DFT results

Ga3AlO6 in Cm, neutral O vacancy (site 5 of 6), 30-atom cell, from the pure elements by MACE-MPA-0 (machine-learned potential) => energy of formation 4.68 eV
ordered Ba₀.₂Sr₀.₈O in Immm, No. 71 by MACE-MPA-0+D3(BJ) (machine-learned potential) => E_f -2.92 eV per atom
bismuth (Bi), film with its surfaces parallel to the (0001) planes, about 8 Å thick, with Sn for the outermost Bi by PBEsol => work function φ 4.34 eV
VTiCN in R3m, No. 160, (112̄0) slab, 5.9 Å film by PBE => work function φ 3.89 eV
β-MoB in Cmcm by r²SCAN => near-Fermi-level density of states (DOS, window half-width ≈ 0.2 eV) 0.413 states/eV per atom, Fermi velocity averaged over the Fermi surface 6.211 10⁵ m/s
ordered In₀.₅Al₀.₅N in Cm, No. 8 by LDA (remark: doubtful: it includes the strain energy of another functional's geometry) => E_f -0.86 eV per atom
silver chromium disulfide (AgCrS₂) in R3m, No. 160, neutral vacancy on the S sublattice (6-fold site), 28-atom cell, from the pure elements by MACE-MPA-0 (machine-learned potential) => energy of formation 1.97 eV
cadmium selenide (CdSe), film with its surfaces parallel to the (101̄0) planes, about 11 Å thick by r²SCAN => ionisation energy 5.91 eV
La₂MgIn₉ in P3̄m1, No. 164 by WC => near-Fermi-level density of states (DOS, window half-width ≈ 0.4 eV) 0.499 states/eV per atom
Mg₂AsI in P3m1, No. 156, (112̄0) slab, 6.2 Å film by SCAN (remark: doubtful: it includes the strain energy of another functional's geometry) => γ_surf 0.59 J m⁻²
Cu2NF in P-4m2, neutral F vacancy, 32-atom cell, from the pure elements by PBE => energy of formation 3.23 eV
CrAsBr in P3m1, sheet, 4 layers by rev-vdW-DF2 => cleavage energy 0.41 J m⁻²
ScIn₂N₃ in Cc, No. 9 by PBE => average distance from In to its 4 nearest neighbors 2.189 Å
barium sulfide (BaS) in P6₃/mmc, No. 194, (112̄0) slab, 8.7 Å film by WC (remark: doubtful: it includes the strain energy of another functional's geometry) => γ_surf 0.65 J m⁻²
YScInN3 in I4mm, (110) surface, 7.0 Å film by PBE => calculated minimum direct band gap 0.902 eV
ordered Co₂Si₀.₅Ge₀.₅ in P2₁/m, No. 11, (010) slab, 7.4 Å film by PBEsol => near-Fermi-level density of states (DOS, window half-width ≈ 0.2 eV) 1.050 states/eV per atom, spin polarization near the Fermi level -49.64 %, maximum site-projected spin moment 1.280 μB
ordered W₀.₃₇₅Mo₀.₆₂₅N in P6̄m2, No. 187 by r²SCAN => near-Fermi-level density of states (DOS, window half-width ≈ 0.4 eV) 0.363 states/eV per atom
germanium (Ge), (111) slab, 16.3 Å film, hydrogen-capped by LDA => electron affinity 4.17 eV
HfPtBi in I4mm, No. 107 by PBE => near-Fermi-level density of states (DOS, window half-width ≈ 0.4 eV) 0.483 states/eV per atom
Sn₃PbTe₄ in Pm3̄m, No. 221 by PBE => cell volume per atom 33.5 Å^3/atom
LuYO₃ in P3m1, No. 156, under +1% of biaxial strain in the (0001) plane by PBE => calculated largest eigenvalue gap in the neighborhood of the Fermi level 4.374 eV, calculated HOMO-LUMO gap 4.374 eV
ScGaAl₂O₆ in R3, No. 146 by MACE-MPA-0+D3(BJ) (machine-learned potential) => bulk modulus K 211 GPa
ordered Sn₀.₅Si₀.₅O₂ in C222₁, No. 20, (110) slab, 10.2 Å film by SevenNet-l3i5 (machine-learned potential) => γ_surf 0.40 J m⁻²
InSn in C2/m, No. 12, (010) slab, 8.2 Å film by optB88-vdW (remark: doubtful: it includes the strain energy of another functional's geometry) => γ_surf 0.44 J m⁻²